A surface Hf atom (bonded to 6 O, and to N of the adsorbate; 1.5 Å below the adsorbate-free surface's top heavy atom) beside the adsorbed product of the step O-Ta(NtBu)(NEt2)2* + H2O → O-Ta(NtBu)(NEt2)(OH)* + HNEt2 (earlier: Ta(NtBu)(NEt2)3 binds at O-H and loses NEt2 as HNEt2) on monoclinic HfO₂(1̄11) hydroxylated to 2.3 bridged and 2.3 terminal OH groups/nm² (at a coverage of 0.76/nm²) was studied in HSE06 ΔSCF on r2SCAN+rVV10 geometries (remark: its lab check passed, but had no case like this; the product may have lower forms; less sure for a transition metal in a compound), where its Hf 4f7/2 binding energy shift relative to the substrate peak equals -0.09 eV.